Task: estimate the PET-MAD-S 1.6+D3(BJ) (machine-learned potential) result for BiN2F5 [Immm, orthorhombic].
Answer: lowest q = 0 optical phonon frequency ν_opt (minus sign if imaginary) -83.13 cm-1

Q: What does DFT (PBEsol) give for Mo2RhCo [P4/mmm] (remark: doubtful: the average over energy may be far from the value at the Fermi level itself, and can even change the other way)?
A: The N(E) within ~0.2 eV of EF is 0.666 states/eV per atom.

Task: estimate the HSEsol result for KGaBr6 [P1, triclinic] (on the lattice of RbGaBr6) (remark: doubtful).
Answer: harmonic mean of the directional hole effective masses 2.825 mₑ

Task: estimate the DFT (r2SCAN) result for VNbO4 [P-4m2, tetragonal].
Answer: density 5.750 g/cm^3, nearest-neighbor distance averaged over all atoms 1.974 Å, unit cell dimension a 3.438 Å, lattice parameter c 5.079 Å and average of the 4 shortest interatomic distances from the V site 1.992 Å

Q: What does DFT (PBEsol) give for epsilon-Co [P4132, cubic] (-3% biaxial strain in the (110) plane) (remark: doubtful)?
A: The E(ε) − E(0) is 26.05 meV per atom.

Task: estimate the DFT (PBEsol) result for Ga6AlAsSb6 [R3m, rhombohedral] (-1% biaxial strain in the (0001) plane).
Answer: cell volume per atom 27.4 Å^3/atom

In the lab, FeCoMnNi (fcc, Fm-3m) shows a saturation moment per atom of 0.19 μB (as-cast, not at 0 K).
Task: estimate the DFT (PBEsol) result for FeCoMnNi [P2/m, monoclinic] (remark: not the ground state).
Answer: net magnetization 1.01 μB per atom

Q: What does DFT-LDA give for TaV2Ge2 [P4/mbm] (+1% uniaxial strain along [100])?
A: The N(E) within ~0.2 eV of EF is 0.801 states/eV per atom, the E(ε) − E(0) is -1.124 meV per atom and the σ (uniaxial, tension positive) is -0.127 GPa.